SnSiGe2O8 [C2/c] by MACE-MPA-0 (machine-learned potential) => isotropic aggregate VS 4.676 km s⁻¹, elastic-constant Debye temperature TD 718.9 K